r²SCAN+rVV10 gives CaMgSnTe3 [P3m1] a formation enthalpy of -1.03 eV/atom.
DFT (r2SCAN) gives tetragonal K-In compound KIn4 [I4/mmm, No. 139] a formation enthalpy of -0.25 eV/atom.
DFT (r2SCAN) gives orthorhombic scandium hafnium silicide (ScHfSi4) [Amm2, No. 38] a formation enthalpy of -0.55 eV/atom.
r²SCAN+U predicts that trigonal copper cobalt gold oxide (CuCo5Au6O12) [P-31m, No. 162] has a formation enthalpy of -0.81 eV/atom.
r²SCAN+U predicts that monoclinic scandium vanadium oxide (ScVO4) [P2/c, No. 13] has a formation enthalpy of -3.01 eV/atom.
DFT (r2SCAN) predicts that orthorhombic barium gold tin sulfide (BaAu2SnS4) [I222, No. 23] has a formation enthalpy of -0.88 eV/atom.
DFT (r2SCAN) predicts that tetragonal Cu-Al compound Cu3Al [I4/mmm, No. 139] (spin-paired calculation) has a formation enthalpy of -0.20 eV/atom. Experimentally, Cu3Al (phase not stated) has a formation enthalpy of -16.8 kcal/mol, or -0.182 eV/atom (298 K).
DFT (r2SCAN) predicts that Tm2CrO6 [C2/c] has a formation enthalpy of -3.04 eV/atom.
hybrid DFT (HSE06) gives tetragonal magnesium titanium oxide (Mg4Ti3O10) [I4_1/a, No. 88] a formation enthalpy of -3.01 eV/atom.
DFT (r2SCAN) gives orthorhombic neodymium cobalt silicide (NdCoSi2) [Cmcm, No. 63] a formation enthalpy of -0.71 eV/atom.
DFT (r2SCAN) gives orthorhombic copper antimonide (CuSb) [Pmma, No. 51] a formation enthalpy of 0.08 eV/atom.
DFT (r2SCAN) gives rhombohedral platinum silver fluoride (PtAg2F) [R3m, No. 160] a formation enthalpy of -0.60 eV/atom.
DFT (r2SCAN) gives BaSrTiO4 [Pnma] a formation enthalpy of -3.30 eV/atom. In experiments on BaSrTiO4 (phase not stated), the formation enthalpy is -2276.1 kJ/mol.
DFT (r2SCAN) gives tetragonal Ta2Zr2C3N [I4/mmm, No. 139] a formation enthalpy of -1.08 eV/atom.
r²SCAN+rVV10 gives TlVCl3 [P63/mmc] a formation enthalpy of -1.58 eV/atom.
hybrid DFT (HSE06) predicts that rhombohedral rubidium strontium oxide (Rb2SrO2) [R-3m, No. 166] has a formation enthalpy of -1.55 eV/atom.
DFT (r2SCAN) gives trigonal tantalum rhodium boride (TaRh2B2) [P3_1, No. 144] a formation enthalpy of -0.29 eV/atom.
DFT (r2SCAN) gives BaSr5O6 [C2/m] a formation enthalpy of -2.92 eV/atom.
r²SCAN+U predicts that monoclinic samarium aluminum chromium oxide (Sm2AlCrO6) [P2_1/c, No. 14] has a formation enthalpy of -3.44 eV/atom.
DFT (r2SCAN) gives CuBS2 [P21] a formation enthalpy of -0.42 eV/atom.
DFT (r2SCAN) gives trigonal hafnium cadmium indium boride (Hf4Cd4InB6) [P3m1, No. 156] a formation enthalpy of -0.65 eV/atom.
DFT (r2SCAN) gives orthorhombic Co8Nb5Ti3Li3Si8 [Amm2, No. 38] a formation enthalpy of -0.60 eV/atom.
DFT (r2SCAN) predicts that tetragonal PdMg9Si10P20 [I-4, No. 82] has a formation enthalpy of -0.47 eV/atom.
DFT (r2SCAN) gives cubic Hf-Co-Ni compound Hf3Co8Ni4 [Fm-3m, No. 225] a formation enthalpy of -0.16 eV/atom.